Calculated properties

We ran r2SCAN+rVV10 with HSE06 band edges on PtTeSe on MoTeS (remark: this method failed a lab check: barrier for holes) and found that its Ev(MoTeS) - Ev(PtTeSe) is -0.535 eV.
When a film of Sr(10-10) on PbF₂(111), fit 2 is calculated with r2SCAN+rVV10 with HSE06 band edges (remark: this method failed a lab check: a barrier's change between two metals on one substrate), the Ec − EF at the interface is 0.898 eV and the EF − Ev at the interface is 4.53 eV.
We ran r2SCAN+rVV10 on HfSe₃(10-1)/La₂O₂Te(103) and found that its work of separation is 0.710 J m-2, its shortest nearest-neighbour distance across the interface is 2.09 Å and its interface dipole barrier is 1.14 eV.
When Zr(0001)/Zn₂SiO₄(12-3-1), fit 3 is calculated with r2SCAN+rVV10 (remark: this method failed a lab check: work of separation), the work of separation is 2.84 J m-2.
When ScB₂(0001)/Ba₃P₂O₈(0001) is calculated with r2SCAN+rVV10 (remark: this method failed a lab check: work of separation), the work of separation is 0.448 J m-2.
We ran r2SCAN+rVV10 on CoPt(101)/BeO(10-10) and found that its shortest nearest-neighbour distance across the interface is 2.00 Å and its interface dipole barrier is 0.994 eV.
We ran r2SCAN+rVV10 on Pm-3m LaAlO3(110) on P3221 SiO2(10-10) and found that its shortest nearest-neighbour distance across the interface is 1.59 Å.
We ran r2SCAN+rVV10 on SrFI on WSe2 and found that its binding energy per unit area is 12.0 meV/Å², its d_interlayer is 3.72 Å and its interfacial dipole step ΔV is -0.0510 eV.
When a BaZnOS(011)/La₂SiO₅(100) stack is calculated with r2SCAN+rVV10 with HSE06 band edges, the Ev(BaZnOS) - Ev(La₂SiO₅) is 1.73 eV and the Ec(BaZnOS) - Ec(La₂SiO₅) is -1.14 eV.
We ran r2SCAN+rVV10 on OsP₂(101)/monoclinic Ga₂O₃(100), fit 2 and found that its work of separation is 0.756 J m-2, its shortest nearest-neighbour distance across the interface is 2.52 Å and its interface dipole barrier is 0.568 eV.
We ran r2SCAN+rVV10 on VFeSb(110)/ferroelectric orthorhombic ZrO₂(110) and found that its work of separation is 1.71 J m-2, its shortest nearest-neighbour distance across the interface is 1.73 Å and its interface dipole barrier is 1.34 eV.
When monolayer WSSe (S side down) on RhTe2 is calculated with r2SCAN+rVV10 with HSE06 band edges (remark: this method failed a lab check: a barrier's change between two contacts, against spectra), the Ec − EF at the interface is 0.873 eV and the EF − Ev at the interface is 1.06 eV.